Compound & Symmetry & System & Theory & Remark & Result \\
\hline
BeHg$_3$S$_4$ (beryllium mercury sulfide) & P-43m & P = 1 GPa & DFT-LDA & - & calculated minimum vertical band gap 0.553 eV \\
Na6AsPS8 & Pm & -2% uniaxial strain along [001] & HSE06 hybrid DFT & - & calculated minimum vertical band gap 3.499 eV \\
BaSr3SeTe3 & Amm2 & +2% biaxial strain in the (010) plane & HSE06 hybrid DFT & - & calculated minimum vertical band gap 2.538 eV; m$_h$* (harmonic average over directions) 0.426 m_e; strain energy per atom 7.605 meV atom⁻¹; mean in-plane stress (negative in compression) 1.574 GPa \\
Mg$_2$Ga$_2$S$_5$ (magnesium gallium sulfide) & P-3m1 & (0001) biaxial strain, ε = +2% & PBEsol+D3(BJ) & - & calculated minimum vertical band gap 1.093 eV \\
C$_4$H$_8$I$_4$Sn & P-42$_1$c & (110) biaxial strain, ε = +1% & DD-r²SCANH & - & calculated minimum vertical band gap 5.645 eV \\
Sn$_3$PbO$_8$ (tin lead oxide) & Immm & cell parameters taken from Mo$_3$PbO$_8$ & HSE06 hybrid DFT & - & calculated minimum vertical band gap 1.888 eV \\
Mg$_4$Zn$_3$CdS$_8$ (magnesium zinc cadmium sulfide) & C2 & - & HSEsol & - & calculated minimum vertical band gap 3.538 eV \\
ordered Sn$_{0.45}$Ge$_{0.15}$Si$_{0.4}$ & C2 & - & HSE06 hybrid DFT & - & calculated minimum vertical band gap 0.438 eV \\
vanadium nitride (VN) & I4$_1$md & - & HSE06 hybrid DFT & - & calculated minimum vertical band gap 0.625 eV \\
HgCd3Se2Te2 & R3m & -2% biaxial strain in the (10-10) plane & HSE06 hybrid DFT & - & calculated minimum vertical band gap 0.606 eV; strain energy per atom 5.836 meV atom⁻¹; mean in-plane stress (negative in compression) -1.381 GPa \\
C$_4$H$_4$N$_6$S$_2$ & C2/c & - & vdW-DF2 & - & calculated minimum vertical band gap 2.995 eV \\
CB$_4$Cl$_6$O & R3m & - & HSE06+D3 & - & calculated minimum vertical band gap 5.484 eV; m$_h$* (harmonic average over directions) 4.348 m_e \\
PbMg$_2$Se$_2$Te & Immm & - & r2SCAN meta-GGA & - & calculated minimum vertical band gap 1.714 eV \\
B$_6$As$_5$Sb & Pm & (100) biaxial strain, ε = -1% & sX-LDA & - & calculated minimum vertical band gap 1.332 eV \\
CaTiPb$_2$O$_6$ (calcium titanium lead oxide) & F-43m & - & HSE06 hybrid DFT & - & calculated minimum vertical band gap 3.557 eV; median optical transition energy 7.490 eV \\
HfSnSe$_4$ (hafnium tin selenide) & P-3m1 & - & rev-vdW-DF2 & - & calculated minimum vertical band gap 0.900 eV \\
Mg$_3$HgZnS$_5$ (magnesium mercury zinc sulfide) & R3m & - & DFT (PBEsol) & - & calculated minimum vertical band gap 1.178 eV \\
LiTcO4 & Cmcm & on the lattice of LiMnO4 & r²SCANh & - & calculated minimum vertical band gap 4.247 eV; median optical transition energy 7.911 eV \\
BaSc2Te4O12 & P-1 & -2.4% uniaxial strain along [100] & HSE06 hybrid DFT & - & calculated minimum vertical band gap 4.902 eV; median optical transition energy 8.848 eV \\
PbAg$_2$GeO$_4$ & I222 & - & HSE06 hybrid DFT & - & calculated minimum vertical band gap 2.433 eV; median optical transition energy 6.720 eV \\
SrCaMg4O6 & C2/m & +1% biaxial strain in the (001) plane & r2SCAN meta-GGA & - & calculated minimum vertical band gap 4.005 eV \\
Hg$_4$Sn$_4$PNAs$_6$ & P1 & - & HSE06 hybrid DFT & doubtful: the k-points may have missed a band edge, or a crossing of bands & calculated minimum vertical band gap 0.167 eV \\
nitrosyl chloride (NOCl) & Pnma & P = 1 GPa & r²SCAN+D3(BJ) & - & calculated minimum vertical band gap 1.937 eV \\
Li2UO4 & I4/mmm & - & DD-RSH-CAM & - & calculated minimum vertical band gap 6.523 eV \\